[ωB97M-V without VV10//ωB97X-D3(BJ)] gaseous Ga(tBu)2, name: bis(tert-butyl)gallium (remark: not checked against measurements): rotationally averaged electronic polarisability in the static limit = 21.6 Å^3
[ωB97M-V without VV10//ωB97X-D3(BJ)] gaseous SnCl4(py), name: tetrachloro(pyridine)tin (remark: not checked against measurements): rotationally averaged electronic polarisability in the static limit = 23.4 Å^3
[ωB97M-V without VV10//ωB97X-D3(BJ)] gaseous Hf(NMe2)2, name: bis(dimethylamido)hafnium (remark: not checked against measurements): rotationally averaged electronic polarisability in the static limit = 22.2 Å^3
[ωB97M-V without VV10//ωB97X-D3(BJ)] gaseous TiH3Cl, name: chlorotrihydridotitanium (remark: not checked against measurements): rotationally averaged electronic polarisability in the static limit = 8.55 Å^3
[ωB97M-V without VV10//ωB97X-D3(BJ)] gaseous AlMe3(thf), name: trimethyl(tetrahydrofuran)aluminium (remark: not checked against measurements): rotationally averaged electronic polarisability in the static limit = 17.3 Å^3
[ωB97M-V without VV10//ωB97X-D3(BJ)] gaseous BH3(thf), name: trihydrido(tetrahydrofuran)boron (remark: not checked against measurements): rotationally averaged electronic polarisability in the static limit = 10.4 Å^3
[ωB97M-V without VV10//ωB97X-D3(BJ)] gaseous SbCl2(NMe2), name: dichloro(dimethylamido)antimony (remark: not checked against measurements): rotationally averaged electronic polarisability in the static limit = 15.3 Å^3
[ωB97M-V without VV10//ωB97X-D3(BJ)] gaseous Ni(OMe)2, name: dimethoxonickel (remark: not checked against measurements): rotationally averaged electronic polarisability in the static limit = 10.0 Å^3
[ωB97M-V without VV10//ωB97X-D3(BJ)] gaseous SiMe2(nBu), name: butyldimethylsilicon (remark: not checked against measurements): rotationally averaged electronic polarisability in the static limit = 16.3 Å^3
[ωB97M-V without VV10//ωB97X-D3(BJ)] gaseous Ta(SH)4, name: tetrakis(sulfanyl)tantalum (remark: not checked against measurements): rotationally averaged electronic polarisability in the static limit = 19.9 Å^3
[ωB97M-V without VV10//ωB97X-D3(BJ)] gaseous ZnMe(dmae), name: (2-dimethylaminoethoxo)(methyl)zinc (remark: not checked against measurements): rotationally averaged electronic polarisability in the static limit = 14.7 Å^3
[ωB97M-V without VV10//ωB97X-D3(BJ)] gaseous AlH2(OSiMe3), name: dihydrido(trimethylsiloxo)aluminium (remark: not checked against measurements): rotationally averaged electronic polarisability in the static limit = 13.8 Å^3